r2SCAN+rVV10 gives Pd3Te4 in C2/m an atomic volume of 23 A^3/atom.